Calculated properties

transition-state theory on optB88-vdW//r2SCAN+rVV10 gives the reaction O-[C10H23Si]* + HfCl4 → O-HfCl3* + [C10H23Si]Cl at a full inhibitor layer of (dimethylamino)dimethyl(octyl)silane (bound by SiMe2(nOct)(NMe2) + H* → SiC10H23* + C2H7N; 2.8 per nm²) on amorphous SiO₂ surface with an OH density of 4.1 nm⁻² (1.45 nm² periodic slab, gas held at 10 Pa) (remark: not checked against measurements; an unconfirmed saddle; one patch of a glass that a learned potential made; the slab has a lower form; with estimated vibrations) a log k (base 10, k in s⁻¹) for the surface reaction from the adsorbed state at 250 °C of -10.6.

transition-state theory on rev-vdW-DF2//r2SCAN+rVV10 gives the reaction O-H* + Hf(NMe2)4 → O-Hf(NMe2)3* + HNMe2 (Hf(NMe2)4 = tetrakis(dimethylamido)hafnium) at a full inhibitor layer of butyl(dimethylamino)dimethylsilane (bound by SiMe2(nBu)(NMe2) + H* → SiC6H15* + C2H7N; 2.5 per nm²), less one molecule per cell, on amorphous HfO₂ surface with an OH density of 6.7 nm⁻² (1.19 nm² periodic slab, gas held at 10 Pa) (remark: not checked against measurements; one patch of a glass that a learned potential made; with estimated vibrations) a log10 of the net turnover frequency in s⁻¹ at 150 °C, neglecting competing reactions of -2.8, a log10 of the net turnover frequency in s⁻¹ at 250 °C, neglecting competing reactions of -3.5 and a log10 of the net turnover frequency in s⁻¹ at 350 °C, neglecting competing reactions of -4.0.